Computed values

With r2SCAN with HSE06 band edges, we obtain for a Mg-on-Cu antisite defect in CuGaMg2S4 (#121) an unpaired electron number in the q = +1 state of 0.00, an unpaired electron number in the q = 0 state of 1 and an unpaired electron number in the q = -1 state of 0.00.